Computed values

Calculations on iron impurity atoms dissolved in ruthenium aluminide [No. 221] (rich limits set by the pure elements or spontaneous vacancies, ignoring other compounds) with DFT (r2SCAN) (remark: this method missed its lab check; this route is in doubt) yield an activation energy for Ru-vacancy-mediated diffusion at equilibrium under Ru-rich conditions, referenced to the most stable site of 4.58 eV, an activation energy for Al-vacancy-mediated diffusion at equilibrium under Ru-rich conditions, referenced to the most stable site of 6.25 eV, an activation energy for Ru-vacancy-mediated diffusion at equilibrium under Al-rich conditions, referenced to the most stable site of 2.57 eV and an activation energy for Al-vacancy-mediated diffusion at equilibrium under Al-rich conditions, referenced to the most stable site of 9.94 eV.